Calculated properties

With r2SCAN shifted to the HSE06 gap, we obtain for potassium thulium scandium oxide (K3TmSc2O6) in C2/m a static index of refraction (electronic only) of 1.83, a high-frequency dielectric constant ε∞ of 3.36, a refractive index at 589 nm of 1.86, an optical birefringence (λ → ∞) of 0.075, a birefringence value (Δn) at λ = 589 nm of 0.081 and an Abbe number (νd) of 42.